First-principles data

According to r²SCAN+rVV10, Fm-3m PbF2(110) on F-43m AlAs(110) has a work of separation per unit area of 1.43 J/m², a minimum distance across the interface d_min of 1.74 Å and an interface dipole of -1.65 eV. According to r²SCAN+rVV10, the cubic ZrOS(100)/tetragonal BaTiO3(100) interface, lattice match 2 has a work of separation per unit area of 2.21 J/m², a minimum distance across the interface d_min of 1.91 Å and an interface dipole of -0.550 eV. At the r²SCAN+rVV10 level, the cubic MgAu(110)/cubic Al(110) interface shows a work of separation per unit area of 1.76 J/m², a minimum distance across the interface d_min of 2.53 Å and a work function of MgAu minus that of Al of -0.0274 eV. According to r²SCAN+rVV10, the tetragonal CsAgO(110)/hexagonal GaN(11-20) interface has a work of separation per unit area of 0.586 J/m², a minimum distance across the interface d_min of 1.90 Å and an interface dipole of -2.27 eV. According to r²SCAN+rVV10, the hexagonal MoP(10-11)/cubic TiN(100) interface, lattice match 2 has a work of separation per unit area of 2.55 J/m², a minimum distance across the interface d_min of 2.16 Å and a work function of MoP minus that of TiN of 1.75 eV. According to r²SCAN+rVV10, the orthorhombic FeB(210)/tetragonal Sn(110) interface has a work of separation per unit area of 1.79 J/m², a minimum distance across the interface d_min of 2.43 Å and a work function of FeB minus that of Sn of 0.537 eV. At the r²SCAN+rVV10 level, the cubic Ta(100)/tetragonal ThOTe(001) interface (remark: this method failed a lab check: work of separation) shows a work of separation per unit area of 1.33 J/m². According to r²SCAN+rVV10, the cubic ScNi2(111)/orthorhombic SnWO4(010) interface (remark: this method failed a lab check: work of separation) has a work of separation per unit area of 3.16 J/m².